* monoclinic CrF5Mn (C2/c, #15): r2SCAN meta-GGA net magnetic moment μ 1.1 μ_B/atom
* monoclinic CeK3P2S8 (P21/c, #14): MVS maximum site-projected spin moment 1.089 μB
* trigonal AsGa5InSb5 (P3m1, #156), uniaxially strained by +1.2% along [0001]: PET-OMat-S (machine-learned potential) E_strain 1.181 meV/atom, axial stress under uniaxial loading (tensile positive) 1.029 GPa
* orthorhombic ordered InAs0.375Sb0.625 (C222, #21), uniaxially strained by -0.8% along [100]: DFT (PBEsol) density of states N(E) averaged over approximately EF ± 0.4 eV 0.423 states/eV per atom, axial stress under uniaxial loading (tensile positive) -0.503 GPa